Computed values

At the optB88-vdW//r2SCAN+rVV10 level, the reaction Mo(CO)6 → Mo(CO)5* + CO* at a full inhibitor layer of hexanethiol (bound by HexSH → C6H13* + S* + ½ H2; 2.6 per nm²) on clean (110) surface of molybdenum (1.54 nm² periodic slab model) (remark: not checked against measurements; other bonds change too; the inhibitors move aside, over an unknown barrier) shows a reaction energy (from the separated reactants to the adsorbed products) of -0.90 eV. At the optB88-vdW//rev-vdW-DF2 level, the surface reaction Ta(CH3)2_ads + H_ads → Ta(CH3)_ads + CH4_ads on Al-terminated Al3Ta(110) (remark: this method puts whole depositions too far uphill) shows a reaction energy (each species adsorbed separately) of 0.00 eV. According to optB88-vdW//rev-vdW-DF2, the BH(a) → B(a) + H(a) dissociation step on the Ru(10-15) facet (remark: not checked against measurements) has a reaction energy (each species adsorbed separately) of -0.25 eV. According to r2SCAN+rVV10, the reaction MoCl5 → MoCl4* + Cl* at a full inhibitor layer of aniline (bound by aniline → C6H6N* + H*; 2.7 per nm²), less one molecule per cell, on bare NiSi(010) surface, indexed in Pnma with b as the shortest axis (1.13 nm² periodic slab model) (remark: not checked against measurements; other bonds change too; the slab has a lower form) has a reaction energy (from the separated reactants to the adsorbed products) of -4.07 eV. According to ωB97M-V//r2SCAN+rVV10, the reaction C6H11* + H2 → C6H12 + H* at a full inhibitor layer of 3-hexyne (bound by hexyne + H* → C6H11*; 2.5 per nm²) on a-HfO2 with an OH site density of 6.7 sites/nm² (1.19 nm² periodic slab model) (remark: r2SCAN+rVV10 missed its lab check on layers' densities and losses; one patch of a glass that a learned potential made) has a reaction energy (from the separated reactants to the separated products) of -0.24 eV. According to rev-vdW-DF2, the dissociation step *CH3C → *CH3 + *C on the (110) facet of W (remark: not checked against measurements) has a reaction energy (each species adsorbed separately) of 0.04 eV. At the optB88-vdW//rev-vdW-DF2 level, the reaction Ti(N(CH3)2)3(Cp)* + H* → Ti(N(CH3)2)2(Cp)* + HN(CH3)2* on Si-terminated C54-TiSi2(111) (remark: this method puts whole depositions too far uphill) shows a reaction energy (each species adsorbed separately) of -0.68 eV. At the rev-vdW-DF2 level, H atom transfer from adsorbed CH3NH2 to the Si-terminated Mo3Si(110) surface, leaving CH3NH* (remark: not checked against measurements) shows a reaction energy (each species adsorbed separately) of 0.13 eV.